First-principles data

film of Ba3SnO(100) on CaGeN2(001) by r2SCAN+rVV10 → shortest nearest-neighbor distance across the interface 2.42 Å, interface dipole -1.36 eV